Simulation summary

Within MS0, Pd2ZrSr (P4/mmm, #123) (remark: doubtful) is found to have an average Fermi velocity of 4.354 10⁵ m/s.
Within LDA, InSc2Te (R3m, #160) (constrained to the Sc2InSe lattice) (remark: doubtful) is found to have an average Fermi velocity of 2.940 10⁵ m/s.
NiZnMg2 (P4/mmm, #123) was studied in TPSS (remark: doubtful), where its average Fermi velocity equals 7.674 10⁵ m/s.
Within HSE06, GaPtBa2 (R3m, #160) (remark: doubtful) is found to have an average Fermi velocity of 2.913 10⁵ m/s.
Ag2SbTe (P-6m2, #187) was studied in HSE06 (remark: doubtful), where its average Fermi velocity equals 8.830 10⁵ m/s.
CdNbNi2 (P4/mmm) (on the lattice of CdNbPt2) was studied in r²SCAN (remark: doubtful), where its average Fermi velocity equals 3.696 10⁵ m/s.
Within r²SCAN, MoPt2 (I4/mmm) (on the lattice of TaPt2) is found to have an average Fermi velocity of 2.266 10⁵ m/s, a free-carrier plasma energy averaged over all directions of 2.571 eV, a basal-plane Drude plasma energy ħω_p of 2.744 eV, a c-axis unscreened plasma energy of 2.183 eV, a ρ × λ (directional average) of 27.64 10⁻¹⁶ Ω m² and an in-plane ρ0 × λ (⊥ c) of 25.69 10⁻¹⁶ Ω m².
Within r²SCAN, ZnPdSr2 (R3m, #160) (remark: doubtful) is found to have an average Fermi velocity of 5.355 10⁵ m/s.
Zn2CuCd (P4/mmm, #123) was studied in r²SCAN (remark: doubtful), where its average Fermi velocity equals 13.71 10⁵ m/s.
SnAu2Mg (P4/mmm, #123) was studied in PBEsol+SOC (remark: doubtful), where its average Fermi velocity equals 10.87 10⁵ m/s.
Within HSE06, NiRuW2 (Pmm2, #25) ([001] axis strained by +2%, remaining dimensions unchanged) is found to have an average Fermi velocity of 4.234 10⁵ m/s, an elastic strain energy of 8.318 meV atom⁻¹ and an applied uniaxial stress (σ > 0 for tension) of 9.356 GPa.
CuPdBa2 (R3m, #160) was studied in HSE06 (remark: doubtful), where its average Fermi velocity equals 4.483 10⁵ m/s.
CuSr2 (Fm-3m, #225) was studied in HSE06, where its average Fermi velocity equals 5.258 10⁵ m/s.
Hf2SiGe (Amm2, #38) (constrained to the Ti2SiGe lattice) was studied in MN12-L (remark: doubtful), where its average Fermi velocity equals 5.122 10⁵ m/s.
Within HSE12s, InNb3 (P4/mmm, #123) (remark: doubtful) is found to have an average Fermi velocity of 3.472 10⁵ m/s.
Within vdW-DF3-opt1, SrGa2Bi (P4/mmm) (on the lattice of SrSn2Bi) (remark: doubtful) is found to have an average Fermi velocity of 5.836 10⁵ m/s.
Within MS-B86bl, Y2PtNi (P4/mmm) (remark: doubtful) is found to have an average Fermi velocity of 6.229 10⁵ m/s.
Within HSE06, AuMo (P2_1/m, #11) is found to have an average Fermi velocity of 6.794 10⁵ m/s.
MgZr3 (Pmm2) was studied in HSE06, where its average Fermi velocity equals 2.034 10⁵ m/s.
WPd2In (P4/mmm) was studied in HSE06 (remark: doubtful), where its average Fermi velocity equals 5.736 10⁵ m/s.
PdAu (Pmmn, #59) was studied in LDA (remark: doubtful), where its average Fermi velocity equals 3.094 10⁵ m/s.
CuIrBa2 (R3m, #160) (pressurized to 2 GPa) was studied in r²SCAN (remark: doubtful), where its average Fermi velocity equals 2.947 10⁵ m/s.
Within r2SCAN+SOC, Hf2TaN (Cmmm) (on the lattice of Hf2ZrN) (remark: doubtful) is found to have an average Fermi velocity of 3.748 10⁵ m/s.
Within GGA-PBEsol, SnIn3 (I4/mmm, #139) is found to have an average Fermi velocity of 12.13 10⁵ m/s, an elastic constant C11 of 37.60 GPa, an elastic constant C12 of 53.74 GPa, an elastic constant C13 of 50.78 GPa, an elastic constant C33 of 44.33 GPa and an elastic constant C44 of 11.79 GPa.